Simulation summary

formula, symmetry, system, method, remark, result
CoGaPtTi, "I-4m2, tetragonal", -, SCAN+rVV10, doubtful: it includes the strain energy of another functional's geometry, formation enthalpy -0.80 eV atom⁻¹
HfPdZn2, "F-43m, cubic", "(110) face, t_film = 8.9 Å", DFT (LDA), doubtful: it includes the strain energy of another functional's geometry, surface formation energy 1.82 J/m2
Al2BrClS2, "Cm, monoclinic", -, HSE06+D3(BJ), -, calculated widest band gap in the vicinity of the Fermi level 4.465 eV; calculated HOMO-LUMO gap 4.465 eV
CoNi2Cu, R-3m, "(11-20) surface, 7.4 Å film", DFT-PBEsol, -, surface formation energy 2.56 J/m2